First-principles data

When rhombohedral calcium silver fluoride CaAgF<sub>3</sub> [R3c] is calculated with HISS, the theoretical band gap is 5.31 eV.